Computed values

Formula	System	Method	qTS(Zr) of the reacting atom (Bader) [e]	qTS(F) of the reacting atom (Bader) [e]	qTS(H) of the reacting atom (Bader) [e]	qTS(I) of the reacting atom (Bader) [e]
β-ZrF₄(100) + 1 ZrF₄ unit	ligand transfer F* + HI → I* + HF, which hands I to the added Zr atom (originally bonded to 6 F), in-plane supercell area: 1.54 nm2	r2SCAN+rVV10	2.81	-0.69	0.35	-0.28